crystal & symmetry & experiment & functional & ΔE_f [eV per atom] \\
\hline
intermetallic FePd6Sn & P4/mmm & - & r2SCAN meta-GGA & -0.31 \\
intermetallic LaPdPt2Ga2 & P-3m1 & - & r2SCAN meta-GGA & -1.00 \\
intermetallic CaPdGa6 & P4/mmm & - & r2SCAN meta-GGA & -0.45 \\
calcium rhodium germanide CaRh2Ge & P63/mmc & - & r2SCAN meta-GGA & -0.72 \\
intermetallic BaCaMg17 & R3m & - & r2SCAN meta-GGA & -0.04 \\
lanthanum iridium gold germanide La2IrAu3Ge4 & P4mm & - & r2SCAN meta-GGA & -0.74 \\
rock-salt LaBi & - & formation enthalpy -53 kcal/mol, or -1.15 eV/atom (NaCl type) & r²SCAN+rVV10 & -1.30 \\
Nb2PS10 & P21212 & - & r²SCAN+rVV10 & -0.69 \\
Sr2MgWO6 & P21/c & - & r2SCAN meta-GGA & -3.02 \\
rhodium tin ruthenium oxide RhSnRuO6 & P42nm & - & r2SCAN meta-GGA & -1.29 \\
potassium strontium tantalum sulfide KSrTaS4 & P21/m & - & r²SCAN+rVV10 & -1.66 \\
Sc3AsS & Pnma & - & r2SCAN meta-GGA & -1.48 \\